{"compound": "O vacancy with 2 H atoms added near the interface between orthorhombic Hf0.5Zr0.5O2(100) and amorphous Al2O3", "system": "0.7 Å into the a-Al2O3 from interface 1", "method": "HSE06", "remark": "one site in one model; a lower structure may be missing; the passivant doesn't stay bonded at the defect; not checked against measurements", "binding energy (positive if bound) relative to 2 separate atoms of interstitial H 5.4 Å into the amorphous Al2O3 (Fermi level at the VBM of orthorhombic Hf0.5Zr0.5O2) [eV]": -1.17}